Calculated properties

Q: What does ωB97M-V//ωB97X-D3(BJ) give for the loss of NSi2H6 from SiH2(NSi2H6) to give SiH2 in the gas phase (remark: not checked against measurements)?
A: The dissociation energy at 0 K is 3.60 eV.